First-principles data

We ran r²SCAN on LaHg3 (P63/mmc) and found that its La-site Vzz is 2.44 ×10²¹ V/m², its η of the EFG at La is 0.00, its absolute value of eQV_zz/h at the lanthanum nucleus is 12.2 MHz and its frequency of the uppermost La NQR line is 2.60 MHz.
When AcO3PdRb (C2/m, #12) is calculated with HSE, the computed smallest direct gap is 2.45 eV, the computed energy gap including spin-orbit interaction is 1.92 eV and the computed direct band gap with SOC is 2.44 eV.
When IrPtRhV (Pmmm, #47) is calculated with r²SCAN, the K0 is 289 GPa.
We ran r²SCAN+U+rVV10 shifted to the HSE06 gap on K2MnBr5 (I4mm) and found that its computed absorption onset relative to the band gap is 0.09 eV, its direct-transition absorption onset at α = 10 × 10⁴ cm⁻¹ is 1.28 eV, its direct optical absorption coefficient α at λ = 589 nm is 12 per μm and its ideal solar cell efficiency for a 0.5 μm thick absorber with direct absorption only is 29.4 %.
We ran HSE on BiPSi (Cc, #9) and found that its computed band gap Eg is 0.0 eV.
When C22H26CdCl2N6O12 (P-1, #2) is calculated with r²SCAN+rVV10, the shortest H–O bond length is 0.97 Å, the shortest H–C bond length is 1.08 Å, the shortest N–C bond length is 1.33 Å, the closest C–C contact distance is 1.35 Å, the shortest O–Cl bond length is 1.45 Å and the shortest N–Cd bond length is 2.30 Å.
We ran r²SCAN on Cs2O12ThU3 (R-3m, #166) and found that its basal-plane hole effective mass is 4.2 m_0 and its hole effective mass along the c axis is 5.5 m_0.
When O32VZr15 (P1, #1) is calculated with r²SCAN+U, the volume per atom is 12 A^3/atom.
We ran r²SCAN on cubic gadolinium aluminate and found that its splitting between the lowest CB and the next like-spin CB is 0.00 eV, its hole effective mass mp* is 1.5 m_0, its mdh* is 2.9 m_0, its VB effective density of states at 300 K is 1.3e+20 cm⁻³ and its energy offset ΔE to the next same-spin valence band is 0.00 eV.
We ran r²SCAN on Ir5SnZr2 (Pbam, #55) and found that its Zr-site Vzz is -2.93 ×10²¹ V/m², its η of the EFG at Zr is 0.18, its absolute value of eQV_zz/h at the zirconium nucleus is 12.5 MHz, its frequency of the uppermost Zr NQR line is 3.72 MHz, its Sn-site Vzz is -5.70 ×10²¹ V/m² and its η of the EFG at Sn is 0.71.
We ran r²SCAN on Ca2O7Rh2 (Fd-3m, #227) and found that its volume per atom is 12 A^3/atom.
We ran r²SCAN on RhSi2 (Cmce, #64) and found that its L* is 69, its CIE a* is 4, its b* is 6 and its CIELAB chroma C* is 7.
When Ge2Mg6Sr (P4/mmm, #123) is calculated with r²SCAN, the hyperbolic window width is 0.00 eV and the interband ε2 averaged over 800–2500 nm is 29.
When AcMoO3 (Imma, #74) is calculated with r²SCAN+U, the computed smallest direct gap is 3.50 eV and the computed energy gap including spin-orbit interaction is 2.98 eV.
When AgCa2S5U (Cmc21, #36) is calculated with r²SCAN, the barycentre of the filled part of the S 3p band referenced to the valence band edge Ev is -2.31 eV.
When AlFeMo (I4mm, #107) is calculated with r²SCAN, the K0 is 173 GPa.